Computed values

We ran DFT (PBEsol) on PdCoZr4(101) (#124) (thickness t = 8.2 Å) and found that its density of states within about 0.2 eV of the Fermi level is 1.173 states/eV per atom.